Zn3TeSe2O4 in #4 / r²SCAN+rVV10 / theoretical minimum vertical gap between the valence and conduction bands: 1.58 eV
La2CuFeO6 in #148 / r²SCAN+U / theoretical minimum vertical gap between the valence and conduction bands: 0.91 eV